DFT results

Within r²SCAN, Ba2BiAlO6 (R-3m, No. 166) is found to have an average volume per atom of 14 Å3/atom.

Within r2SCAN+rVV10, Tl2VO4(AsO4) (Amm2) is found to have a magnetization M of 0.0 Bohr magnetons per atom.

Within r²SCAN, EuCoP (P63/mmc, No. 194) is found to have a ΔHf of -0.9 eV atom⁻¹.

Within r²SCAN, PbLa2S4 (I-42d, No. 122) is found to have a shear modulus of 29 GPa and a Young's modulus of elasticity of 77 GPa.